Calculated properties

Q: What does DFT (PBEsol) give for a (110)-oriented surface of pyrite-type zinc diselenide (8.8 Å thick film)?
A: The γ_surf is 0.43 J/m2.

Q: What does DFT (PBEsol) give for CdBiS2Br [C2/m]?
A: The ΔE_f is -0.63 eV atom⁻¹.

Q: What does PET-MAD-S 1.6 (machine-learned potential) give for a two-dimensional (2D) nanosheet of orthorhombic argentic fluoride (number of layers: 1) (remark: doubtful: it includes the strain energy of another functional's geometry)?
A: The ΔE_f is -1.19 eV atom⁻¹.

Task: estimate the HSE06@PBE result for a neutral interstitial oxygen atom (O_i) in Na2Be3S4 [No. 187] (supercell size: 27 atoms).
Answer: calculated largest E_g near the Fermi energy 3.706 eV and calculated ε(lowest unoccupied) − ε(highest occupied) 3.706 eV

In experiments on KTa0.5Nb0.5O3 (alloy), the band gap is 3.6 eV.
Task: estimate the hybrid DFT (HSE06) result for K2TaNbO6 [No. 107].
Answer: calculated bandgap 3.19 eV

As measured, GaSe (phase not stated) has an electron affinity of 3.35 eV.
Task: estimate the rev-vdW-DF2 result for a two-dimensional (2D) nanosheet of gamma-gallium monoselenide [No. 160] (3-layer slab) (remark: doubtful).
Answer: EA 4.42 eV

Q: What does DFT (PBEsol) give for a (010)-oriented surface of TiNbSi2 [No. 71] (6.7 Å thick film)?
A: The γ_surf is 1.53 J/m2.

Task: estimate the PET-MAD-S 1.6 (machine-learned potential) result for Hf3TiC4 [No. 123].
Answer: C44 161.4 GPa

Task: estimate the DFT (r2SCAN) result for a (010)-oriented surface of yellow-phase caesium lead iodide (9.5 Å thick film) (remark: doubtful: it includes the strain energy of another functional's geometry).
Answer: γ_surf 0.17 J/m2

Q: What does DFT-LDA give for a two-dimensional (2D) nanosheet of As4Se3S3 (remark: doubtful: it relaxed to a cell whose proportions differ from the given one's by over 8%)?
A: The ΔE_f is -0.05 eV atom⁻¹.

Q: What does DFT (PBE) give for a (100)-oriented surface of LaCoSi [No. 129] (4.1 Å thick film)?
A: The EA is 2.99 eV.

Q: What does DFT (PBE) give for a slab model of the (001) surface of MoPt2 (thickness ~12 Å, Ag replacing the outermost Pt atoms)?
A: The density of states N(E) averaged over approximately E_F ± 0.2 eV is 0.727 states/eV per atom.

Task: estimate the DFT (PBEsol) result for a (100)-oriented surface of Mg5Zn2O7 [No. 12] (9.4 Å thick film).
Answer: EA 2.63 eV

Task: estimate the DFT (PBE) result for a (10-11)-oriented surface of A7 elemental antimony (7.2 Å thick film).
Answer: mean nearest-neighbour (NN) spacing 2.970 angstrom, vertical distance between the film's topmost and bottommost nuclei 5.235 angstrom and minimum interatomic distance 2.970 angstrom

Q: What does DFT (PBE) give for the (100) surface of AgCoAl [I4mm] (8.7 Å film)?
A: The work function φ is 4.05 eV.

Q: What does DFT (PBEsol) give for the (11-20) surface of HfZrCN [R3m] (4.9 Å film)?
A: The mean nearest-neighbour (NN) spacing is 2.214 angstrom, the vertical distance between the film's topmost and bottommost nuclei is 3.291 angstrom and the minimum interatomic distance is 2.177 angstrom.